Simulation summary

Within DFT (r2SCAN), the (001) face of tetragonal Ti2Ta3Ni13Te2 (P-4m2) (nonmagnetic calculation) is found to have a γ_surf of 0.1 J/m^2.

The (11-1) face of YAM (Y4Al2O9) was studied in DFT (r2SCAN), where its γ_surf equals 1.4 J/m^2.